Computed values

Task: estimate the DFT-PBE result for a neutral Ti-on-Sb antisite in ZrTiAl2Sb2 (space group F222) (36-atom cell).
Answer: mean radial displacement of the defect's first coordination shell (positive outward) -0.052 angstrom and maximum host-atom displacement 0.286 angstrom